Calculated properties

| formula | symmetry | case | method | remark | typical nearest-neighbour Cl–Cl separation [Å] | typical nearest-neighbor distance from Cl to Ni [Å] | typical nearest-neighbor distance from Cl to Si [Å] | typical nearest-neighbour Ni–Ni separation [Å] | typical nearest-neighbor distance from Ni to Si [Å] | typical nearest-neighbour Si–Si separation [Å] |
|---|---|---|---|---|---|---|---|---|---|---|
| nickel silicide NiSi2 | Fm-3m, #225 | chlorine atoms randomly occupying silicon lattice sites, defect-to-lattice-site ratio 2.9:100, corresponding to 4% of the silicon positions | DFT (PBEsol) | many defects may have changed form on relaxing | 3.23 | 2.24 | 2.54 | 3.73 | 2.30 | 2.64 |